First-principles data

1. In$_{2}$Al$_{3}$Ga$_{3}$P$_{6}$Sb$_{2}$ [Cm, no. 8]: DFT-LDA (remark: doubtful: it includes the strain energy of another functional's geometry) enthalpy of mixing ΔH$_{mix}$ from the P3m1 end members InGa$_{3}$P$_{3}$Sb and InAl$_{3}$P$_{3}$Sb 2.746 meV per atom